Task: estimate the HISS result for the Au_Ti defect in rutile TiO₂ (M_tot = 0 μ_B at q = +1, M_tot = 1 μ_B at q = 0) (remark: one charge is never the lowest (negative U); depends on the cell's size; a lower state was found; from an extrapolated curve; such barriers missed their lab check, and real ones can be far lower).
Answer: classical electron capture barrier at charge +1 from the configuration coordinate diagram 0.13 eV

Q: What does rev-vdW-DF2//r2SCAN+rVV10 give for the reaction F* + H* → HF(g) (recombinative desorption) at facing atoms of two dimer rows (Si-F and Ge-H) on clean Si(001)-(2×1) apart from the reaction site (periodic surface cell, 2.36 nm²) (remark: r2SCAN+rVV10 missed its lab check on barriers; a bare dimer is flat rather than buckled in some state; a spin crossing wasn't calculated; a state with two lone dangling bonds may have a lower, spin-polarized form)?
A: The activation energy barrier (E_a) is 2.62 eV and the reverse barrier height with respect to the products in their adsorbed state is 0.43 eV.

Q: What does r2SCAN+rVV10 give for the removal of one surface atom as Zr(g) on initially bare ZrN(100), after adsorbing 2.4 O per nm² (0.84 nm² cell) (remark: not checked against measurements; a rebuilt layer, which a real surface needn't reach; an upper bound)?
A: The removal energy at the easiest site found, with any ligands taken from the surface is 8.57 eV.

Task: estimate the HSE06 hybrid DFT result for the Sn_Hf–Sc_Hf center in monoclinic HfO₂ [P2₁/c] (charge 0, spin 1/2, about C1 symmetry, nucleus: O with 3 Hf at 2.04 to 2.19 Å, 2.69 Å from the atom with the most spin) (remark: the sign means little, as η is near 1).
Answer: nuclear quadrupole coupling constant of ¹⁷O -1.49 MHz and η_EFG 0.97

Task: estimate the r2SCAN+rVV10 result for a freestanding (101)-oriented rutile GeO₂ (P42/mnm) film 6 cation layers thick (2×1 lateral supercell (A = 46 Å²), top and bottom surfaces each carrying 6 H₂O) (remark: not checked against measurements; some molecules are loosely bound and turn easily; sensitive to the arrangement of H; the k-mesh can miss a band edge).
Answer: E_vac − E_VBM averaged over both surfaces 6.37 eV, E_ea averaged over the two sides 3.46 eV and theoretical band gap E_g (counting any surface states) 2.90 eV

Q: What does HSE06 hybrid DFT give for (V_O + F) near the interface of Al₀.₂₅Ga₀.₇₅N(0001) with overlying Al₂O₃ (a-Al₂O₃/Al₀.₂₅Ga₀.₇₅N(000-1) N-face, interface 2, 1.1 Å into the a-Al₂O₃) (remark: one site in one model; shallow levels aren't counted)?
A: The lowest-energy charge state over the entire Al₀.₂₅Ga₀.₇₅N bandgap is 1 e.

Task: estimate the HISS result for interstitial H in the Si₃N₄/Si(111) interface region (5.8 Å into Si, measured from interface 1, 2 Si bonds (q = +1), 1 Si bonds (q = -1)) (remark: one site in one model; the same calculation in HSE06 missed its lab check).
Answer: Hubbard U of the defect level, U_eff, with q = 0 as the middle charge state -0.05 eV

Task: estimate the ωB97M-V//r2SCAN+rVV10 result for the reaction Zr(OCH3)4* + 4 H* (on O) → Zr vacancy holding 4 H + Zr(OCH3)4(g) at a top Zr atom (originally bonded to 6 O) on clean monoclinic ZrO₂(-111) surface (1.33 nm^2 surface supercell) (remark: not checked against measurements; a state may be metastable).
Answer: energy change on desorption of the etch product 4.92 eV

Q: What does LAK on r2SCAN geometries give for an O atom (bonded to 3 In and 1 Zn; to 4 In without the defect; 3.85 Å from the defect) at interstitial H (charge +1; as a hydroxyl; nearest metals Zn at 2.5 Å, In at 2.8 Å, In at 2.9 Å, In at 3.0 Å and In at 3.0 Å) in a-InGaZnO (In:Ga:Zn = 10:1:1) (remark: such values missed their lab check; a learned potential made the glass; the structure isn't a minimum in HSE06; includes a lasting rearrangement of the glass)?
A: The electric quadrupole coupling constant C_Q of the O-17 nucleus is -2.00 MHz.

Q: What does RPBE//rev-vdW-DF2 give for adsorbed SiH₃SiHSiH₃ on the Si-terminated (10-12) surface of TaSi₂ at a preadsorbed Si coverage of 11.8 atoms nm⁻² (cell cross-section 1.53 nm^2) (remark: the same calculation in rev-vdW-DF2 missed its lab check on clean surfaces)?
A: The ΔE_f [SiH₄(g)/H₂(g) reference] is -0.26 eV.

Task: estimate the r2SCAN-D4/SMD//B3LYP-D4 result for the Si–O bond-breaking reaction in H₃PO₄-assisted aqueous hydrolysis of a low-k organosilicate, modeled by the Si(CH₃)(OH)₂-OH cluster (3 extra explicit H2O, [etchant] = 1 M, associative pathway) (remark: this method missed its lab check).
Answer: activation free energy at 25 °C (largest rise from the reactants or any earlier minimum) 73.7 kJ mol⁻¹ and log10 of the Eyring rate constant per bond (s⁻¹) at 25 °C and 1 M etchant -0.1

Task: estimate the HSE06 hybrid DFT result for a Ga dangling bond (backed by three N) with Zn in place of the Ga near the interface of Al2SiO5 on GaN(0001) (0.8 Å deep in GaN, interface 1, Ga-face (0001) GaN/Al₂SiO₅) (remark: one site in one model).
Answer: integrated spin density in charge state 0 0.00 μB, length of the shortest bond formed by the Zn atom, with N, charge state 0 1.948 Å and q_IAO(Zn), charge state 0 1.46 e

Task: estimate the optB88-vdW//rev-vdW-DF2 result for the dissociation of adsorbed CH₃CH₂OH into adsorbed CH₃CH₂O and H on F-precovered Rh(111) (9.9 F atoms per nm²) (cell cross-section 1.01 nm^2) (remark: not checked against measurements).
Answer: Δ_rE for separately adsorbed species 0.83 eV

Q: What does r2SCAN molecular dynamics give for a recoiling Sb atom in Sb2Te3 (tetradymite structure, bonded to 6 Te, 140-atom cell at 0 K, at r2SCAN+rVV10's lattice, kicked about 3° off [000-1], 49° from pointing at a bonded neighbour, on a line that passes 2.3 Å from the Sb atom 4.0 Å ahead, one trajectory after a recoil of 5.76 eV)?
A: The t(E_pot,max) is 316.6 fs, the displacement of the primary knock-on atom from its lattice site at maximum potential energy is 2.67 Å, the d_min(Sb–Sb) reached in the cell is 3.03 Å, the Sb–Te distance of closest approach in the simulation cell is 2.56 Å and the d_min(Te–Te) reached in the cell is 3.26 Å.

Task: estimate the rev-vdW-DF2 result for SiFI₃(ads) → SiI₃(ads) + F(ads) on clean Si-terminated ZrSi₂(021), axes c < a < b (remark: not checked against measurements).
Answer: Δ_rE for separately adsorbed species -1.07 eV

Q: What does optB88-vdW//rev-vdW-DF2 give for atomic N adsorbed on Al-terminated D023-ZrAl3(110) (remark: the same calculation in rev-vdW-DF2 missed its lab check)?
A: The ΔE_f [NH₃(g)/H₂(g) reference] is -0.74 eV.